When W on Ti's site in tetragonal SrTiO3 (I4/mcm) (charge +1, spin 1/2, about C1 symmetry, nucleus: Ti with 6 O at 1.89 to 2.00 Å, 3.92 Å from the atom with the most spin) is calculated with r2SCAN on HSE06 geometries (remark: not checked against measurements; some of the distortion may be the host's own), the C$_Q$(⁴⁷Ti) is 8.35 MHz.
We ran r2SCAN on HSE06 geometries on Ti-site Cr in rutile (titanium dioxide) (charge -1, spin 3/2, about D2h symmetry, nucleus: Ti with 6 O at 1.93 to 2.02 Å, 3.54 Å from the atom with the most spin, mean of 4 alike) (remark: not checked against measurements) and found that its C$_Q$(⁴⁷Ti) is -14.9 MHz.